Simulation summary

According to r2SCAN ΔSCF on HSE06 geometries, a Si atom (bonded to 2 O at 1.64 to 1.68 Å and 2 Si at 2.35 to 2.37 Å; 2.4 Å from the defect's centre; 0.9 Å into the Si from the interface) at a Si vacancy (charge 0; 1.0 Å into the Si from the interface) in a stack of SiO<sub>2</sub> film on the Si(110) substrate (remark: atoms' shifts narrowly missed their lab check; one small model of the interface; atoms move off their sites; the frozen core made Si's shifts 12% too large in test molecules) has a core-level Si 2p binding-energy shift (relative to the same atom without the defect) of 1.05 eV.
According to r2SCAN ΔSCF on HSE06 geometries, a Si atom (bonded to 2 O at 1.61 to 1.63 Å and 2 C at 1.89 to 1.92 Å; bonded to the added C; 0.8 Å into the amorphous SiO2 from the interface) at interstitial C (charge 0; 0.8 Å into the amorphous SiO2 from the interface) in a stack of SiO2 on 4H-SiC(11-20) (remark: atoms' shifts narrowly missed their lab check; one small model of the interface; atoms move off their sites; the frozen core made Si's shifts 12% too large in test molecules; includes this model's interface dipole) has a core-level Si 2p binding-energy shift (relative to the mean line inside the 4H-SiC without the defect) of 1.02 eV.
According to HSE06 ΔSCF on r2SCAN geometries, Sn on Si's site next to interstitial C in diamond cubic Si (space group Fd-3m) (charge 0, atom: Si with 1 C at 1.79 Å, 3 Si at 2.32 to 2.64 Å and 1 Sn at 2.67 Å, 1.8 Å from the defect) (remark: such values missed their lab check; one k-point can split like atoms by about 0.3 eV; the frozen core may make Si's shifts 10 to 20% too large) has a core-level Si 2p binding-energy shift (relative to the perfect crystal) of 0.21 eV.